* SrB$_2$O$_3$F$_2$ [P31m]: an optimally tuned hybrid (PBE-based) tuned short-range exact-exchange mixing parameter 36.5 %, spatial spread of the Wannier orbital on which the hybrid functional is tuned 0.85 Å²
* Y$_3$AlO$_6$ [Cmc2$_1$]: an optimally tuned hybrid (PBE-based) tuned short-range exact-exchange mixing parameter 27.1 %, spatial spread of the Wannier orbital on which the hybrid functional is tuned 1.22 Å²
* BaAg$_4$PbS$_4$ [P$\bar{3}$m1]: an optimally tuned hybrid (PBE-based) tuned short-range exact-exchange mixing parameter 20.5 %, spatial spread of the Wannier orbital on which the hybrid functional is tuned 3.50 Å²
* KPbF3 [R3c]: an optimally tuned hybrid (PBE-based) tuned short-range exact-exchange mixing parameter 38.2 %, spatial spread of the Wannier orbital on which the hybrid functional is tuned 2.26 Å²
* Cs$_2$GaH$_3$ [P$\bar{3}$m1]: an optimally tuned hybrid (PBE-based) tuned short-range exact-exchange mixing parameter 34.2 %, spatial spread of the Wannier orbital on which the hybrid functional is tuned 5.04 Å²
* K2MoO4 [Fd-3m]: an optimally tuned hybrid (PBE-based) tuned short-range exact-exchange mixing parameter 27.9 %, spatial spread of the Wannier orbital on which the hybrid functional is tuned 3.13 Å²
* SrTiO$_3$ [R$\bar{3}$c]: an optimally tuned hybrid (PBE-based) tuned short-range exact-exchange mixing parameter 22.4 %, spatial spread of the Wannier orbital on which the hybrid functional is tuned 1.25 Å²
* CsCuO [Cmcm]: an optimally tuned hybrid (PBE-based) tuned short-range exact-exchange mixing parameter 27.4 %, spatial spread of the Wannier orbital on which the hybrid functional is tuned 2.05 Å²
* KLiMoO4 [Cc]: an optimally tuned hybrid (PBE-based) tuned short-range exact-exchange mixing parameter 29.1 %, spatial spread of the Wannier orbital on which the hybrid functional is tuned 3.07 Å²
* CsPaO3 [Pm-3m]: an optimally tuned hybrid (PBE-based) tuned short-range exact-exchange mixing parameter 21.3 %, spatial spread of the Wannier orbital on which the hybrid functional is tuned 1.85 Å²
* Tl$_2$SnBr$_6$ [Fm$\bar{3}$m]: an optimally tuned hybrid (PBE-based) tuned short-range exact-exchange mixing parameter 37.9 %, spatial spread of the Wannier orbital on which the hybrid functional is tuned 1.92 Å²
* half-Heusler LiCdP [F$\bar{4}$3m]: an optimally tuned hybrid (PBE-based) tuned short-range exact-exchange mixing parameter 20.4 %, spatial spread of the Wannier orbital on which the hybrid functional is tuned 3.95 Å²
* Li2MgSiSe4 [I-4]: an optimally tuned hybrid (PBE-based) tuned short-range exact-exchange mixing parameter 40.3 %, spatial spread of the Wannier orbital on which the hybrid functional is tuned 2.17 Å²
* Rb$_2$K$_4$O$_3$ [C2/m]: an optimally tuned hybrid (PBE-based) tuned short-range exact-exchange mixing parameter 25.0 %, spatial spread of the Wannier orbital on which the hybrid functional is tuned 1.50 Å²